Simulation summary

## Mg14NiAlO16 in Pmmm
r2SCAN+U results
effective electron mass in the a direction: 0.37 m_0
electron effective mass along b: 0.38 m_0
electron effective mass along c: 0.41 m_0

## K4AgAuP2 in C2/m
r2SCAN+rVV10 results
electron effective mass along c: 0.16 m_0
electron effective mass along b: 0.69 m_0
effective electron mass in the a direction: 0.87 m_0

## CdPt(PO4)2 in C2/m
r2SCAN results
electron effective mass along b: 0.78 m_0
electron effective mass at 2° from the normal to the ab plane: 8.4 m_0
electron effective mass along a direction 2° from [100]: 32 m_0

## Tl2LaAcS4 in P2/m
r2SCAN+rVV10 results
electron effective mass along a direction 6° from [100]: 1.3 m_0
electron effective mass along b: 1.7 m_0
electron effective mass at 6° from the normal to the ab plane: 1.8 m_0

## C7H7BrN2S in P-1
r2SCAN+rVV10 results
electron m* at 13° relative to [11−1]: 1.9 m_0
electron effective mass m* along a direction tilted 22° from the reciprocal axis b*: 4.8 m_0
electron effective mass m* along a direction tilted 27° from the reciprocal axis a*: 22 m_0

## Li2PbGeSe4 in Cm
r2SCAN results
electron effective mass along c: 0.19 m_0
electron effective mass along b: 0.70 m_0
conduction-band effective mass along the bc-plane normal: 0.98 m_0

## SrAl2Te4 in P4/nbm
r2SCAN+rVV10 results
effective mass of electrons in the (001) plane: 0.33 m_0
electron effective mass along c: 0.26 m_0

## Rb4Ce3DyS8 in R-3m
r2SCAN+rVV10 results
effective mass of electrons in the (001) plane: 1.0 m_0
electron effective mass along c: 1.0 m_0

## Rb2Pb2BiSb in P3m1
r2SCAN+rVV10 results
effective mass of electrons in the (001) plane: 0.26 m_0
electron effective mass along c: 1.9 m_0

## K2AgZnBr5 in Cmc21
r2SCAN+rVV10 results
effective electron mass in the a direction: 0.25 m_0
electron effective mass along c: 0.42 m_0
electron effective mass along b: 0.71 m_0

## LaSF in P4/nmm
r2SCAN results
effective mass of electrons in the (001) plane: 0.39 m_0
electron effective mass along c: 1.1 m_0

## ZrSnSi2O7 in C2
r2SCAN results
me* at 23° from c: 0.78 m_0
electron effective mass along b: 1.6 m_0
electron m* at 4° relative to [101]: 4.7 m_0